Calculated properties

crystal & space group & method & valley splitting of the valence edge in HSE06 [meV] & excess of the least direct gap over the band gap with spin-orbit coupling in HSE06 [eV] \\
\hline
Hg$_2$MgSe$_3$ & Imm2, no. 44 & HSE06 with spin-orbit coupling & 0.000 & 0.00 \\